DFT results

## Ta2NiSe5 (space group Cmcm)
hybrid DFT (HSE06) results
computed energy gap: 0.0 eV